TiN(100) (bare) versus OH-terminated a-SiO2 at 4.1 per nm², initial uptake of RuO4 after the inhibitor butyl(dimethylamino)dimethylsilane (100 Pa; a layer with a one-molecule gap in each cell wherever it stays), precursor partial pressure 10 Pa
functional: transition-state theory on rev-vdW-DF2//r2SCAN+rVV10 (no better than guessing on published processes)
remark: this method missed its lab check on sticking probabilities; first steps on ideal surfaces, not a film's selectivity; one patch of a glass that a learned potential made; the limits are for a further step that takes 1 s or no time; the slab has a lower form; this approach missed its lab check on selectivity; uptake on SiO2 may be too high; uptake on TiN(100) may be too high
lower bound of log10 of the TiN(100)-to-SiO2 uptake-rate ratio at 350 °C: 8.5
log10 of the TiN(100)/SiO2 uptake rate ratio, upper limit, at 350 °C: 10.5